Calculated properties

PBEsol run on Ca12Sn2SiGeO4 in Pmm2, no. 25 finished: mixing enthalpy with respect to Pmma Ca6SnGeO2 and Pmma Ca6SnSiO2 = -0.001 meV per atom